According to r²SCAN+rVV10, tetragonal LiTl2InCl6 (No. 87) has an E_f of -1.52 eV per atom. According to HSE06, trigonal BaMg2Sb2 (No. 164) has an E_f of -0.93 eV per atom. According to r²SCAN+rVV10, the (111) surface of CsNO2 (P21/c) has a specific surface energy of 0.26 J m-2. According to our DFT code (r²SCAN), Ge with 50% Si, doped with 10^19.4 cm⁻³ Ga, grown at 750 °C has a base-10 logarithm of the hole concentration per cm³ of 19.40 and a chemical-potential supersaturation of -0.472 eV. At the VASP (PBEsol) level, GaAs, doped with 10^19.5 cm⁻³ C, grown at 550 °C with anion share 0.8 shows a base-10 logarithm of the hole concentration per cm³ of 19.20, a log₁₀ of the concentration of compensating charges in cm⁻³ of 18.72 and a chemical-potential supersaturation of 1.78 eV. At the r²SCAN+rVV10 level, L21 ScAu2In shows an E_f of -0.69 eV per atom. At the r²SCAN+rVV10 level, RbAcTe2 (R-3m) shows a ρ_calc of 5.47 g/cm³, a formation energy ΔEcp relative to the most competing phases of -118 meV atom⁻¹ and a cohesive energy per atom of 4.16 eV per atom. According to r²SCAN+rVV10, trigonal SnSe2 (No. 165) has a computed smallest direct band-gap energy Eg,dir of 1.05 eV. Measurements on SnSe2 (CdI2 type (C6), P-3m1) find a smallest direct gap of 1.62 eV (direct transition, optical absorption).